DFT results

* Mg2Rh5GaSi2 (magnesium rhodium gallium silicide) (P4/mbm, no. 127): r2SCAN orbital-resolved DOS at EF for Rh 4d (eV⁻¹ per Rh atom) 0.37, orbital-resolved DOS at EF for Ga 4s (eV⁻¹ per Ga atom) 0.017, orbital-resolved DOS at EF for Ga 4p (eV⁻¹ per Ga atom) 0.26, orbital-resolved DOS at EF for Si 3p (eV⁻¹ per Si atom) 0.17
* ThFe2Si2 (I4/mmm): r2SCAN orbital-resolved DOS at EF for Th 6d (eV⁻¹ per Th atom) 0.41, orbital-resolved DOS at EF for Th 5f (eV⁻¹ per Th atom) 0.19, orbital-resolved DOS at EF for Fe 3d (eV⁻¹ per Fe atom) 0.69, orbital-resolved DOS at EF for Si 3p (eV⁻¹ per Si atom) 0.093
* RhPd9Pt2 intermetallic (P4/mmm, no. 123): r2SCAN orbital-resolved DOS at EF for Rh 4d (eV⁻¹ per Rh atom) 1.79, orbital-resolved DOS at EF for Pd 4d (eV⁻¹ per Pd atom) 1.24, orbital-resolved DOS at EF for Pt 5d (eV⁻¹ per Pt atom) 1.47
* Fr2ScTe3 (francium scandium telluride) (Cmcm, no. 63): r2SCAN+rVV10 orbital-resolved DOS at EF for Sc 3d (eV⁻¹ per Sc atom) 0.12, orbital-resolved DOS at EF for Te 5s (eV⁻¹ per Te atom) 0.004, orbital-resolved DOS at EF for Te 5p (eV⁻¹ per Te atom) 0.13
* CoIrGe4 (cobalt iridium germanide) (P4/mmm, no. 123): r2SCAN orbital-resolved DOS at EF for Co 3d (eV⁻¹ per Co atom) 0.67, orbital-resolved DOS at EF for Ir 5d (eV⁻¹ per Ir atom) 0.31, orbital-resolved DOS at EF for Ge 4s (eV⁻¹ per Ge atom) 0.058, orbital-resolved DOS at EF for Ge 4p (eV⁻¹ per Ge atom) 0.26
* Y2Pd2In (P4/mbm): r2SCAN orbital-resolved DOS at EF for Y 4d (eV⁻¹ per Y atom) 0.62, orbital-resolved DOS at EF for Pd 4d (eV⁻¹ per Pd atom) 0.12, orbital-resolved DOS at EF for In 5s (eV⁻¹ per In atom) 0.035, orbital-resolved DOS at EF for In 5p (eV⁻¹ per In atom) 0.61
* K3Au5In (Imma): r2SCAN orbital-resolved DOS at EF for Au 5d (eV⁻¹ per Au atom) 0.080, orbital-resolved DOS at EF for In 5s (eV⁻¹ per In atom) 0.068, orbital-resolved DOS at EF for In 5p (eV⁻¹ per In atom) 0.34
* La2Cu4Ge3Si (P-4m2, no. 115): r2SCAN orbital-resolved DOS at EF for La 5d (eV⁻¹ per La atom) 0.43, orbital-resolved DOS at EF for La 4f (eV⁻¹ per La atom) 0.088, orbital-resolved DOS at EF for Cu 3d (eV⁻¹ per Cu atom) 0.14, orbital-resolved DOS at EF for Ge 4s (eV⁻¹ per Ge atom) 0.033, orbital-resolved DOS at EF for Ge 4p (eV⁻¹ per Ge atom) 0.39, orbital-resolved DOS at EF for Si 3p (eV⁻¹ per Si atom) 0.30
* Mo3Mn3B4 (molybdenum manganese boride) (Amm2, no. 38): r2SCAN orbital-resolved DOS at EF for Mo 4d (eV⁻¹ per Mo atom) 0.42, orbital-resolved DOS at EF for Mn 3d (eV⁻¹ per Mn atom) 0.48, orbital-resolved DOS at EF for B 2p (eV⁻¹ per B atom) 0.067
* Li4(O2)3 (Cc, no. 9): r2SCAN orbital-resolved DOS at EF for O 2p (eV⁻¹ per O atom) 0.48
* CaMg14Ti intermetallic (P-6m2, no. 187): r2SCAN orbital-resolved DOS at EF for Ca 3d (eV⁻¹ per Ca atom) 0.89, orbital-resolved DOS at EF for Ti 3d (eV⁻¹ per Ti atom) 2.21
* Pd3Tl2S2 (R-3m): r2SCAN orbital-resolved DOS at EF for Pd 4d (eV⁻¹ per Pd atom) 0.49, orbital-resolved DOS at EF for Tl 6s (eV⁻¹ per Tl atom) 0.24, orbital-resolved DOS at EF for Tl 6p (eV⁻¹ per Tl atom) 0.16, orbital-resolved DOS at EF for S 3p (eV⁻¹ per S atom) 0.47
* Sc8CS4 (R-3m, no. 166): r2SCAN orbital-resolved DOS at EF for Sc 3d (eV⁻¹ per Sc atom) 0.61, orbital-resolved DOS at EF for C 2p (eV⁻¹ per C atom) 0.065, orbital-resolved DOS at EF for S 3p (eV⁻¹ per S atom) 0.026
* Co2Ir3Pt2 intermetallic (Cmmm, no. 65): r2SCAN orbital-resolved DOS at EF for Co 3d (eV⁻¹ per Co atom) 1.25, orbital-resolved DOS at EF for Ir 5d (eV⁻¹ per Ir atom) 0.75, orbital-resolved DOS at EF for Pt 5d (eV⁻¹ per Pt atom) 0.59
* Rh2TiSb (rhodium titanium antimonide) (I4/mmm, no. 139): r2SCAN orbital-resolved DOS at EF for Rh 4d (eV⁻¹ per Rh atom) 0.50, orbital-resolved DOS at EF for Ti 3d (eV⁻¹ per Ti atom) 0.69, orbital-resolved DOS at EF for Sb 5s (eV⁻¹ per Sb atom) 0.014, orbital-resolved DOS at EF for Sb 5p (eV⁻¹ per Sb atom) 0.23
* Ti3Nb3Au2 intermetallic (R32, no. 155): r2SCAN orbital-resolved DOS at EF for Ti 3d (eV⁻¹ per Ti atom) 0.54, orbital-resolved DOS at EF for Nb 4d (eV⁻¹ per Nb atom) 0.67, orbital-resolved DOS at EF for Au 5d (eV⁻¹ per Au atom) 0.11